First-principles data

With DFT-r2SCAN, we obtain for ordered TiSi0.5Sn0.5 (I-4m2, tetragonal) an in-plane ρλ product of 13.96 10⁻¹⁶ Ω m² and a ρλ along the c-axis of 11.12 10⁻¹⁶ Ω m².
With DFT-PBEsol, we obtain for Sc2HfGaC (P4/mmm, tetragonal) an in-plane ρλ product of 22.41 10⁻¹⁶ Ω m², a ρλ along the c-axis of 17.11 10⁻¹⁶ Ω m², a Voigt-Reuss-Hill Poisson ratio ν_VRH of 0.188, a polycrystalline longitudinal sound velocity of 6.136 km s⁻¹, a transverse acoustic velocity v_T in polycrystalline form of 3.803 km s⁻¹ and an elastic Debye temperature θ_D of 484.1 K.
With DFT-PBEsol, we obtain for YScCuAg (P4mm, tetragonal) (on the lattice of YScAuAg) an in-plane ρλ product of 12.00 10⁻¹⁶ Ω m² and a ρλ along the c-axis of 20.14 10⁻¹⁶ Ω m².
With DFT-r2SCAN, we obtain for Hf2TiAl (P4/mmm, tetragonal) an in-plane ρλ product of 13.22 10⁻¹⁶ Ω m² and a ρλ along the c-axis of 13.61 10⁻¹⁶ Ω m².
Calculations on VTa2 (I4/mmm, tetragonal) with DFT-PBEsol yield an in-plane ρλ product of 4.250 10⁻¹⁶ Ω m² and a ρλ along the c-axis of 6.478 10⁻¹⁶ Ω m².
With DFT-PBEsol, we obtain for VNb (P4/nmm, tetragonal) an in-plane ρλ product of 4.319 10⁻¹⁶ Ω m² and a ρλ along the c-axis of 4.956 10⁻¹⁶ Ω m².
With DFT-r2SCAN, we obtain for Y2NO (R-3m) an in-plane ρλ product of 12.20 10⁻¹⁶ Ω m² and a ρλ along the c-axis of 14.25 10⁻¹⁶ Ω m².
Calculations on RhIr2Al3 (P4/mmm, tetragonal) with DFT-PBEsol yield an in-plane ρλ product of 20.19 10⁻¹⁶ Ω m², a ρλ along the c-axis of 25.63 10⁻¹⁶ Ω m², a Voigt-Reuss-Hill Poisson ratio ν_VRH of 0.285, a polycrystalline longitudinal sound velocity of 5.761 km s⁻¹, a transverse acoustic velocity v_T in polycrystalline form of 3.159 km s⁻¹ and an elastic Debye temperature θ_D of 442.9 K.
With DFT-r2SCAN, we obtain for GaMg2Ge (R3m) an in-plane ρλ product of 21.71 10⁻¹⁶ Ω m² and a ρλ along the c-axis of 7.186 10⁻¹⁶ Ω m².
Calculations on PtAu (P4/nmm) with DFT-r2SCAN yield an in-plane ρλ product of 7.371 10⁻¹⁶ Ω m², a ρλ along the c-axis of 12.99 10⁻¹⁶ Ω m² and a relative energy E_rel vs. the CuPt-type polymorph of 5.56 meV atom⁻¹.
Calculations on Ta (Im-3m) (-1% uniaxial strain along [001]) with AM05 yield an in-plane ρλ product of 4.295 10⁻¹⁶ Ω m² and a ρλ along the c-axis of 4.101 10⁻¹⁶ Ω m².
Calculations on TaAuPtPd (I-4m2) with DFT-r2SCAN yield an in-plane ρλ product of 11.20 10⁻¹⁶ Ω m² and a ρλ along the c-axis of 25.13 10⁻¹⁶ Ω m².